DFT results

Formula; Space group; Case; Functional; Remark; Result
In3AuSn; Cm, No. 8; [010] axis strained uniaxially by -2%; PBE; -; "density of states within about 0.2 eV of the Fermi level 0.438 states/eV per atom; energy relative to the unstrained cell 0.458 meV/atom; uniaxial stress, positive in tension -0.125 GPa"
Sn2AsI; Pmc21, No. 26; [001] axis strained uniaxially by -1.6%; rev-vdW-DF2; -; "density of states within about 0.2 eV of the Fermi level 0.211 states/eV per atom; energy relative to the unstrained cell 0.751 meV/atom; uniaxial stress, positive in tension -0.464 GPa"
BaSrHf2S6; P-6m2, No. 187; -; RPBE; doubtful: the gap is so narrow that the bands may be crossed or inverted; computed smallest direct gap 0.082 eV
W3Mo4; Fmmm, No. 69; +1.6% (001) biaxial strain; EAM (force field); -; "energy relative to the unstrained cell 11.94 meV/atom; mean in-plane stress, positive in tension 7.359 GPa"
Ti3CrN4; Pm-3m, No. 221; -; SevenNet-l3i5 (machine-learned potential); -; volume 9 Å³/atom
MgZnIn4O8; F-43m, No. 216; -; MACE-MPA-0 (machine-learned potential); -; "shear modulus (Hill average) 55.33 GPa; Young's modulus (Hill average) 145.3 GPa; elastic constant C11 183.8 GPa; elastic constant C12 102.8 GPa; elastic constant C44 68.18 GPa; Poisson's ratio (Hill average) 0.313"
LiAgGa2S4; I-42m, No. 121; -; PET-OMat-S+D3(BJ) (machine-learned potential); -; energy of formation -0.8 eV/atom
CdZn3S2Te2; Cmm2, No. 35; -; PBEsol; -; mean electron mass 0.10 m_e